First-principles data

According to r²SCAN, KPdF₃ (Pnma) has a density of 4.42 g cm⁻³, a formation energy with respect to competing phases of -27 meV/atom and an atomization energy per atom of 3.65 eV atom⁻¹. In the lab, it shows a density of 4.4 g/cm³ (orthorhombic, GdFeO3 type, calculated from X-ray cell).
At the PBE level, Rb₄Au₃I₇ (C2/m) shows a mean atomic volume of 68.3 A^3/atom.
At the r²SCAN level, YScS₃ (Pnma) shows a rigidity modulus of 38.8 GPa and an elastic modulus of 100 GPa.
According to r2SCAN+rVV10, NaVN2 (P4/nmm) has a bulk modulus B of 105 GPa.
According to r²SCAN, LiCu₂Ge (Fm-3m) has a rigidity modulus of 45 GPa and an elastic modulus of 118 GPa.
At the r²SCAN level, YPtGe (Pnma) shows a computed energy band gap of 0.00 eV.
According to r²SCAN, EuZnPF (P4/nmm) has an E_form of -2.08 eV atom⁻¹.
According to r2SCAN+rVV10, CdPdCl₆ (R3) (anion: Cl) has a hydrolysis energy (forming HCl) of 0.75 eV per H₂O.